{"formula": "AlPt₃", "sg": "Pm3̄m, cubic", "case": "+0.8% (110) biaxial strain", "xc": "r²SCAN", "volume per atom [Å³ per atom]": 15}
{"formula": "Cr₂CoSe₄", "sg": "C2/m, monoclinic", "case": "+1.5% (001) biaxial strain", "xc": "MACE-MPA-0 (machine-learned potential)", "volume per atom [Å³ per atom]": 19}
{"formula": "Ga5N2P2As", "sg": "Imm2", "case": "+1% uniaxial strain along [010]", "xc": "GGA-PBEsol", "CBM effective mass [mₑ]": 0.07}
{"formula": "Pb₂CoLa", "sg": "Cmcm, orthorhombic", "xc": "MS2", "electronic DOS in a window of about ±0.2 eV centered on the Fermi energy [states/eV per atom]": 0.607}